Simulation summary

formula	symmetry	case	functional	remark	substitution energy [eV]
Nb5Ir7	Pmm2	Ag substituting for Ir (site 5 of 5), 1 in 14	GAM	doubtful: it includes the strain energy of another functional's geometry	2.08
Hg3Zn4Te7	Cm, no. 8	Ag-on-Zn substitution (site 1 of 4), 1/12 substitution	optB86b-vdW	doubtful: it includes the strain energy of another functional's geometry	0.99
Be2SnGeAs4	I-4, no. 82	Ga-on-Ge substitution, 1/4 substitution	DFT (PBEsol)	-	-0.14
LuCuO2	R-3m, no. 166	Zr-on-Lu substitution, 1/7 substitution	PET-OMat-S (machine-learned potential)	-	1.10
wolframite-type ScTaO4	-	In-on-Ta substitution, 1/8 substitution	AM05	doubtful: it includes the strain energy of another functional's geometry	9.52
Pd13B2	P-1, no. 2	Pt-on-Pd substitution (site 6 of 7), 1/26 substitution	SevenNet-0 (machine-learned potential)	-	-0.05
Co2ZnGe	P4/mmm, no. 123	Cu-on-Co substitution, 1/16 substitution	DFT (PBEsol)	-	0.68
BaAuZn2Ge	I4mm	Ag substituting for Au, 1 in 5	r2SCAN+SOC	-	0.90
CaCo3B2	P6/mmm, no. 191	La-on-Ca substitution, 1/6 substitution	r2SCAN+SOC	-	-0.10
Ca2Zn3GaGe4	C222, no. 21	Cd-on-Zn substitution (4-fold site), 1/9 substitution	DFT (PBEsol)	doubtful: it relaxed to a cell whose proportions differ from the given one's by over 8%	0.27
Co4PdSe8	I-4m2, no. 119	Zn-on-Co substitution, 1/8 substitution	DFT (LDA)	doubtful: it includes the strain energy of another functional's geometry	0.44
LiScTi2O6	R3, no. 146	Hf-on-Ti substitution (6-fold site), 1/8 substitution	hybrid DFT (HSE06)	-	-0.94